Calculated properties

1. tetragonal Al₂Pd₉Hf in P4/mmm: r²SCAN 11 component of the elastic stiffness tensor in Voigt notation 234 GPa, 12 component of the elastic stiffness tensor in Voigt notation 157 GPa, 13 component of the elastic stiffness tensor in Voigt notation 162 GPa, 33 component of the elastic stiffness tensor in Voigt notation 226 GPa, 44 component of the elastic stiffness tensor in Voigt notation 101 GPa, 66 component of the elastic stiffness tensor in Voigt notation 93.5 GPa
2. monoclinic NbLuSr₂O₆ in P2₁/c: r²SCAN 11 component of the elastic stiffness tensor in Voigt notation 255 GPa, 12 component of the elastic stiffness tensor in Voigt notation 115 GPa, 13 component of the elastic stiffness tensor in Voigt notation 96.9 GPa, 22 component of the elastic stiffness tensor in Voigt notation 255 GPa, 23 component of the elastic stiffness tensor in Voigt notation 85.4 GPa, 33 component of the elastic stiffness tensor in Voigt notation 279 GPa
3. tetragonal Zr₅SiSb₂ in I4/mcm: r²SCAN 11 component of the elastic stiffness tensor in Voigt notation 233 GPa, 12 component of the elastic stiffness tensor in Voigt notation 93.5 GPa, 13 component of the elastic stiffness tensor in Voigt notation 65.0 GPa, 33 component of the elastic stiffness tensor in Voigt notation 201 GPa, 44 component of the elastic stiffness tensor in Voigt notation 49.0 GPa, 66 component of the elastic stiffness tensor in Voigt notation 86.2 GPa
4. orthorhombic NiLa₂Ge₃ in Fmmm: r²SCAN 44 component of the elastic stiffness tensor in Voigt notation 52.3 GPa, 55 component of the elastic stiffness tensor in Voigt notation 58.3 GPa, 66 component of the elastic stiffness tensor in Voigt notation 55.0 GPa
5. Ta2VRu5B2 in P4/mbm: r²SCAN 11 component of the elastic stiffness tensor in Voigt notation 506 GPa, 12 component of the elastic stiffness tensor in Voigt notation 222 GPa, 13 component of the elastic stiffness tensor in Voigt notation 181 GPa, 33 component of the elastic stiffness tensor in Voigt notation 570 GPa, 44 component of the elastic stiffness tensor in Voigt notation 173 GPa, 66 component of the elastic stiffness tensor in Voigt notation 172 GPa
6. monoclinic BaPdO₅As in C2/c: r²SCAN 44 component of the elastic stiffness tensor in Voigt notation 30.1 GPa, 55 component of the elastic stiffness tensor in Voigt notation 19.5 GPa, 66 component of the elastic stiffness tensor in Voigt notation 8.3 GPa, 15 component of the elastic stiffness tensor in Voigt notation -1.9 GPa, 25 component of the elastic stiffness tensor in Voigt notation -8.2 GPa, 35 component of the elastic stiffness tensor in Voigt notation -37.9 GPa
7. trigonal AgSbP₂O₈ in P3̄: r²SCAN 15 component of the elastic stiffness tensor in Voigt notation 0.3 GPa
8. monoclinic LiO₂ in P2₁/c: r²SCAN 44 component of the elastic stiffness tensor in Voigt notation 11.9 GPa, 55 component of the elastic stiffness tensor in Voigt notation 8.9 GPa, 66 component of the elastic stiffness tensor in Voigt notation 45.6 GPa, 15 component of the elastic stiffness tensor in Voigt notation 14.5 GPa, 25 component of the elastic stiffness tensor in Voigt notation 7.3 GPa, 35 component of the elastic stiffness tensor in Voigt notation 0.1 GPa
9. Sr6Si2O in P21/c: r²SCAN 44 component of the elastic stiffness tensor in Voigt notation 27.7 GPa, 55 component of the elastic stiffness tensor in Voigt notation 22.8 GPa, 66 component of the elastic stiffness tensor in Voigt notation 21.9 GPa, 15 component of the elastic stiffness tensor in Voigt notation -0.3 GPa, 25 component of the elastic stiffness tensor in Voigt notation -1.2 GPa, 35 component of the elastic stiffness tensor in Voigt notation 1.0 GPa
10. orthorhombic AlGaZr in Pnma: r²SCAN 44 component of the elastic stiffness tensor in Voigt notation 76.8 GPa, 55 component of the elastic stiffness tensor in Voigt notation 85.5 GPa, 66 component of the elastic stiffness tensor in Voigt notation 97.2 GPa
11. orthorhombic NiMoWB₂ in Imm2: r²SCAN 11 component of the elastic stiffness tensor in Voigt notation 555 GPa, 12 component of the elastic stiffness tensor in Voigt notation 224 GPa, 13 component of the elastic stiffness tensor in Voigt notation 250 GPa, 22 component of the elastic stiffness tensor in Voigt notation 583 GPa, 23 component of the elastic stiffness tensor in Voigt notation 167 GPa, 33 component of the elastic stiffness tensor in Voigt notation 569 GPa
12. Sc5Pt4Cu in P4/mmm: r²SCAN 11 component of the elastic stiffness tensor in Voigt notation 185 GPa, 12 component of the elastic stiffness tensor in Voigt notation 119 GPa, 13 component of the elastic stiffness tensor in Voigt notation 110 GPa, 33 component of the elastic stiffness tensor in Voigt notation 187 GPa, 44 component of the elastic stiffness tensor in Voigt notation 53.2 GPa, 66 component of the elastic stiffness tensor in Voigt notation 56.5 GPa
13. Pa2C2S in C2/c: r²SCAN 11 component of the elastic stiffness tensor in Voigt notation 164 GPa, 12 component of the elastic stiffness tensor in Voigt notation 78.9 GPa, 13 component of the elastic stiffness tensor in Voigt notation 75.5 GPa, 22 component of the elastic stiffness tensor in Voigt notation 222 GPa, 23 component of the elastic stiffness tensor in Voigt notation 62.0 GPa, 33 component of the elastic stiffness tensor in Voigt notation 252 GPa
14. monoclinic C₄H₂Ag₂O₄ in P2₁/c: r²SCAN+rVV10 11 component of the elastic stiffness tensor in Voigt notation 67.1 GPa, 12 component of the elastic stiffness tensor in Voigt notation 28.7 GPa, 13 component of the elastic stiffness tensor in Voigt notation 31.2 GPa, 22 component of the elastic stiffness tensor in Voigt notation 47.9 GPa, 23 component of the elastic stiffness tensor in Voigt notation 27.7 GPa, 33 component of the elastic stiffness tensor in Voigt notation 58.3 GPa
15. Mg4AgGa3 in Pmma: r²SCAN (remark: elastically unstable) 11 component of the elastic stiffness tensor in Voigt notation 94.1 GPa, 12 component of the elastic stiffness tensor in Voigt notation 43.3 GPa, 13 component of the elastic stiffness tensor in Voigt notation 40.2 GPa, 22 component of the elastic stiffness tensor in Voigt notation 64.9 GPa, 23 component of the elastic stiffness tensor in Voigt notation 58.1 GPa, 33 component of the elastic stiffness tensor in Voigt notation 83.2 GPa
16. orthorhombic In₂IrY in Cmcm: r²SCAN 44 component of the elastic stiffness tensor in Voigt notation 47.8 GPa, 55 component of the elastic stiffness tensor in Voigt notation 75.7 GPa, 66 component of the elastic stiffness tensor in Voigt notation 28.4 GPa
17. orthorhombic ScSr₃P₃ in Pnma: r²SCAN+rVV10 44 component of the elastic stiffness tensor in Voigt notation 35.4 GPa, 55 component of the elastic stiffness tensor in Voigt notation 29.8 GPa, 66 component of the elastic stiffness tensor in Voigt notation 23.9 GPa
18. La2CoCuAg in P21/m: r²SCAN 11 component of the elastic stiffness tensor in Voigt notation 68.7 GPa, 12 component of the elastic stiffness tensor in Voigt notation 46.7 GPa, 13 component of the elastic stiffness tensor in Voigt notation 37.4 GPa, 22 component of the elastic stiffness tensor in Voigt notation 90.5 GPa, 23 component of the elastic stiffness tensor in Voigt notation 46.7 GPa, 33 component of the elastic stiffness tensor in Voigt notation 69.5 GPa
19. orthorhombic MnCaO₃ in Pnma: r²SCAN+U 44 component of the elastic stiffness tensor in Voigt notation 117 GPa, 55 component of the elastic stiffness tensor in Voigt notation 117 GPa, 66 component of the elastic stiffness tensor in Voigt notation 129 GPa
20. Ba4In3Sn in Pmm2: r²SCAN 11 component of the elastic stiffness tensor in Voigt notation 47.5 GPa, 12 component of the elastic stiffness tensor in Voigt notation 15.9 GPa, 13 component of the elastic stiffness tensor in Voigt notation 17.3 GPa, 22 component of the elastic stiffness tensor in Voigt notation 46.2 GPa, 23 component of the elastic stiffness tensor in Voigt notation 14.3 GPa, 33 component of the elastic stiffness tensor in Voigt notation 38.8 GPa
21. orthorhombic Pt₂MgSc₂ in Immm: r²SCAN 11 component of the elastic stiffness tensor in Voigt notation 185 GPa, 12 component of the elastic stiffness tensor in Voigt notation 78.9 GPa, 13 component of the elastic stiffness tensor in Voigt notation 90.2 GPa, 22 component of the elastic stiffness tensor in Voigt notation 262 GPa, 23 component of the elastic stiffness tensor in Voigt notation 64.5 GPa, 33 component of the elastic stiffness tensor in Voigt notation 173 GPa
22. orthorhombic Al₂PdYb in Cmcm: r²SCAN 44 component of the elastic stiffness tensor in Voigt notation 34.0 GPa, 55 component of the elastic stiffness tensor in Voigt notation 73.9 GPa, 66 component of the elastic stiffness tensor in Voigt notation 33.5 GPa
23. monoclinic IrNiSr₆ in C2/m: r²SCAN+rVV10 11 component of the elastic stiffness tensor in Voigt notation 40.5 GPa, 12 component of the elastic stiffness tensor in Voigt notation 8.3 GPa, 13 component of the elastic stiffness tensor in Voigt notation 13.4 GPa, 22 component of the elastic stiffness tensor in Voigt notation 26.0 GPa, 23 component of the elastic stiffness tensor in Voigt notation 8.7 GPa, 33 component of the elastic stiffness tensor in Voigt notation 37.5 GPa
24. Ca5Ge2As6 in Pbam: r²SCAN 11 component of the elastic stiffness tensor in Voigt notation 75.8 GPa, 12 component of the elastic stiffness tensor in Voigt notation 45.3 GPa, 13 component of the elastic stiffness tensor in Voigt notation 17.5 GPa, 22 component of the elastic stiffness tensor in Voigt notation 80.6 GPa, 23 component of the elastic stiffness tensor in Voigt notation 29.7 GPa, 33 component of the elastic stiffness tensor in Voigt notation 111 GPa
25. orthorhombic Ni₁₁Zn₂O₁₃ in Immm: r²SCAN+U 44 component of the elastic stiffness tensor in Voigt notation 92.1 GPa, 55 component of the elastic stiffness tensor in Voigt notation 116 GPa, 66 component of the elastic stiffness tensor in Voigt notation 91.9 GPa
26. Ba4PtSi3 in Pmm2: r²SCAN 44 component of the elastic stiffness tensor in Voigt notation 17.1 GPa, 55 component of the elastic stiffness tensor in Voigt notation 8.1 GPa, 66 component of the elastic stiffness tensor in Voigt notation 19.0 GPa
27. Mn3O4F2 in C2/m: r²SCAN+U 44 component of the elastic stiffness tensor in Voigt notation 87.3 GPa, 55 component of the elastic stiffness tensor in Voigt notation 84.1 GPa, 66 component of the elastic stiffness tensor in Voigt notation 26.0 GPa, 15 component of the elastic stiffness tensor in Voigt notation 6.4 GPa, 25 component of the elastic stiffness tensor in Voigt notation 3.3 GPa, 35 component of the elastic stiffness tensor in Voigt notation 0.9 GPa
28. triclinic C₁₈H₁₆Cl₂N₂O₁₀ in P1̄: r²SCAN+rVV10 24 component of the elastic stiffness tensor in Voigt notation 0.3 GPa, 25 component of the elastic stiffness tensor in Voigt notation 1.3 GPa, 26 component of the elastic stiffness tensor in Voigt notation -0.1 GPa, 34 component of the elastic stiffness tensor in Voigt notation -3.7 GPa, 35 component of the elastic stiffness tensor in Voigt notation 8.8 GPa, 36 component of the elastic stiffness tensor in Voigt notation -3.4 GPa
29. MnFe3As4 in Pm: r²SCAN 46 component of the elastic stiffness tensor in Voigt notation 4.6 GPa
30. CuFeV2O7 in C2: r²SCAN+U 46 component of the elastic stiffness tensor in Voigt notation 5.4 GPa
31. La4Br5Cl in C2/m: r²SCAN+rVV10 11 component of the elastic stiffness tensor in Voigt notation 64.3 GPa, 12 component of the elastic stiffness tensor in Voigt notation 15.0 GPa, 13 component of the elastic stiffness tensor in Voigt notation 8.7 GPa, 22 component of the elastic stiffness tensor in Voigt notation 61.2 GPa, 23 component of the elastic stiffness tensor in Voigt notation 35.3 GPa, 33 component of the elastic stiffness tensor in Voigt notation 51.0 GPa
32. orthorhombic AlZn₃Ti₄ in Pmmm: r²SCAN 11 component of the elastic stiffness tensor in Voigt notation 160 GPa, 12 component of the elastic stiffness tensor in Voigt notation 94.6 GPa, 13 component of the elastic stiffness tensor in Voigt notation 94.0 GPa, 22 component of the elastic stiffness tensor in Voigt notation 167 GPa, 23 component of the elastic stiffness tensor in Voigt notation 81.6 GPa, 33 component of the elastic stiffness tensor in Voigt notation 168 GPa